r2SCAN+rVV10 gives the Fe3Ni (0001) surface [R-3m, #166] (5.7 Å film) a calculated band-gap energy of 0.00 eV.
HSE06 gives the BaAg2Zn2 (100) surface [I4/mmm, #139] (9.4 Å film) a calculated band-gap energy of 0.00 eV.
r2SCAN+D4 predicts that BaGaAlTe4 [P4/nbm, #125] has a calculated band-gap energy of 1.38 eV.
HSE06 predicts that the (100) surface of ScSbTe [I4/mmm] (4.1 Å film) has a calculated band-gap energy of 1.30 eV.